Simulation summary

According to PBEsol, an fcc Cu bicrystal with substitutional Ti at its Σ5 (310)[001] symmetric tilt boundary (1 Ti/(0.20 nm² GB), tension ⊥ GB, T = 0 K, fixed lateral cell, 40-site bicrystal, min. width 3.6 Å, GB–GB distance 12 Å, ε vs. clean bicrystal length, tension > 0) has a normal stress (at 18% strain) of 21.2 GPa, a normal stress (at 21% strain) of 22.3 GPa, a normal stress (at 22.5% strain) of 22.7 GPa and a normal stress (at 23.25% strain) of 21.6 GPa.